With r2SCAN+rVV10//rev-vdW-DF2, we obtain for the reaction Al(CH3)2Cl2* → Al(CH3)Cl2* + CH3* on Al/Ru-terminated RuAl(110) (remark: the same calculation in rev-vdW-DF2 missed its lab check; a bond is so stretched that an adsorbate may be little more than its pieces; the slab's lower magnetic state isn't used; further bonds break past the saddle) an activation barrier relative to the adsorbed reactant of 0.03 eV. With r2SCAN+rVV10//rev-vdW-DF2, we obtain for the elementary step H2* → 2H* on Mo(321) with a Cl precoverage of 7.2 × 10¹⁴ atoms/cm² (1.11 nm² cell) (remark: the same calculation in rev-vdW-DF2 missed its lab check on clean surfaces' barriers) an activation barrier relative to the adsorbed reactant of 0.05 eV, a reverse barrier referenced to the products adsorbed separately of 1.16 eV, an energy of the activated complex relative to the reactant in the gas phase of -0.29 eV and a ΔΔE_TS (covered − clean, each vs. gas phase) of 0.27 eV. Calculations on dissociation of adsorbed Ni(CO) into adsorbed Ni and adsorbed CO on Al/Ni-terminated NiAl(110) precovered with 4.3 Al(CH3)/nm² (0.94 nm² cell) with rev-vdW-DF2 (remark: this method missed its lab check on clean surfaces' barriers; the barrier may be too high, as the path starts above the reactants' lowest state) yield an activation barrier relative to the adsorbed reactant of 1.88 eV, a reverse barrier referenced to the products adsorbed separately of 1.26 eV and a ΔΔE_TS (covered − clean, each vs. gas phase) of -0.51 eV. With optB88-vdW//rev-vdW-DF2, we obtain for the reaction Co(CO)4* → Co(CO)3* + CO* on Si-terminated CoSi2(111) precovered with 2.7 N(CH3)2 per nm² (1.12 nm² cell) (remark: the same calculation in rev-vdW-DF2 missed its lab check on clean surfaces' barriers) an activation barrier relative to the adsorbed reactant of 0.40 eV and an energy of the activated complex relative to the reactant in the gas phase of -1.64 eV. With RPBE//rev-vdW-DF2, we obtain for the reaction AlH3(N(CH3)3)* → AlH3* + N(CH3)3* on Al-terminated Al3Ti(110) precovered with 7.1 CH3 per nm² (1.4 nm² cell) (remark: an adsorbed state may be short-lived; the layer has a lower arrangement that the search missed; the search may have missed a lower arrangement of the layer; the layer is metastable; the reactant is unbound in this method, so this means little; the top lies below the separated reactants or products) an activation barrier relative to the adsorbed reactant of -0.15 eV. Calculations on the reaction Ru(CH2CHCH2)2(cod)* → Ru(CH2CHCH2)(cod)* + CH2CHCH2* on Ru(0001) precovered with 10.1 H per nm² (1.59 nm² cell, cod: 1,5-cyclooctadiene) with optB88-vdW//rev-vdW-DF2 (remark: the same calculation in rev-vdW-DF2 missed its lab check on clean surfaces' barriers; the search may have missed a lower arrangement of the layer) yield an activation barrier relative to the adsorbed reactant of 0.71 eV. Calculations on *Ir(CH2CHCHCH) → *Ir + *CH2CHCHCH on Ir(100) with RPBE//rev-vdW-DF2 yield an activation barrier relative to the adsorbed reactant of 0.86 eV. With r2SCAN+rVV10//rev-vdW-DF2, we obtain for the transfer of one hydrogen atom from CCHCHCHC* to the surface, leaving CCHCHCC*, on Al/Ir-terminated IrAl(110) at an initial coverage of 15.6 Al* per nm² (1.02 nm² cell) (remark: the same calculation in rev-vdW-DF2 missed its lab check on clean surfaces' barriers; the surface itself rearranges) an activation barrier relative to the adsorbed reactant of 2.11 eV, a reverse barrier referenced to the products adsorbed separately of 1.39 eV and a ΔΔE_TS (covered − clean, each vs. gas phase) of 0.35 eV. With rev-vdW-DF2, we obtain for the reaction Hf(N(CH3)2)(NH3)(Cp)* → Hf(N(CH3)2)(Cp)* + NH3* on Hf/N-terminated HfN(100) (remark: this method missed its lab check) an activation barrier relative to the adsorbed reactant of 0.19 eV. Calculations on the reaction Cu(P(CH3)3)(Cp)* → Cu(Cp)* + P(CH3)3* on Al-terminated θ-CuAl2(001) precovered with 2.7 CH3CH(CH2)CH3 per nm² (1.83 nm² cell) with rev-vdW-DF2 (remark: this method missed its lab check on clean surfaces' barriers; the surface itself rearranges; a bond is so stretched that an adsorbate may be little more than its pieces; the layer rearranges into a higher form than its reference, and a lower one may exist; the search may have missed a lower arrangement of the layer) yield an activation barrier relative to the adsorbed reactant of 0.35 eV. With RPBE//rev-vdW-DF2, we obtain for the reaction NiCp(NO)* → Ni(NO)* + (Cp)* on Ni-terminated δ-Ni2Si(100) (axes b < a < c) precovered with 7.6 H per nm² (1.05 nm² cell) (remark: the layer rearranges into a higher form than its reference, and a lower one may exist; the barrier may be too high, as the path starts above the reactants' lowest state) an activation barrier relative to the adsorbed reactant of 1.89 eV. With rev-vdW-DF2, we obtain for the reaction CH3CH(CH2)CH3* → CH3C(CH2)CH3* + H* on Al-terminated D023-ZrAl3(110) (remark: this method missed its lab check) an activation barrier relative to the adsorbed reactant of 0.92 eV.